Within HSE06 on r2SCAN geometries, a Ga atom (bonded to 4 O; 2.63 Å from the defect) at an O vacancy holding one H (charge +1; as H on metal; the missing O was bonded to 2 Ga and 2 Zn; nearest metals Zn at 1.6 Å, Zn at 2.2 Å, Ga at 2.3 Å, Ga at 2.6 Å and Ga at 3.5 Å) in amorphous phase of InGaZnO4 (3 K/ps quench) (remark: such values missed their lab check; a learned potential made the glass) is found to have a C_Q (e²qQ/h) of ⁷¹Ga of -21.7 MHz.